Within DFT-r2SCAN, an O atom (bonded to 2 In and 2 Zn; 3.86 Å from the defect) at interstitial H (charge -1; as H on metal; nearest metals In at 1.8 Å, In at 2.8 Å, Zn at 3.1 Å, Ga at 3.1 Å and Zn at 3.3 Å) in amorphous InGaZnO4 (cooled at 270 K/ps) (remark: not checked against measurements; a learned potential made the glass; usually not the lowest form at this charge; without the cell's charged background, about 0.2 eV higher per unit of positive charge; with the core hole its sign may differ) is found to have an initial-state O 1s binding-energy shift (relative to its element's mean in the defect-free film) of -0.12 eV and an initial-state O 1s binding-energy shift (relative to the same atom without the defect) of 0.14 eV.